Within DFT-r2SCAN, DyMg₂Cu₉ (P6₃/mmc) is found to have a bare intraband plasma frequency ħω_p of 4.54 eV, a lowest principal unscreened plasma frequency of 3.59 eV, a lowest plasmon excitation energy of 10.09 eV, a localized surface plasmon resonance quality factor −ε_1/ε_2 at 633 nm of 1.6, a total solar absorptance of an opaque surface of 22 % and a fraction of daylight transmitted by a 10-nm-thick film of 38 %.
Within DFT-r2SCAN, Ir7Al (Fm-3m) is found to have a bare intraband plasma frequency ħω_p of 7.53 eV, a localized surface plasmon resonance quality factor −ε_1/ε_2 at 633 nm of 0.50, a total solar absorptance of an opaque surface of 24 %, a fraction of daylight transmitted by a 10-nm-thick film of 13 % and an average interband dielectric loss factor ε″ over the 800–2500 nm band of 60.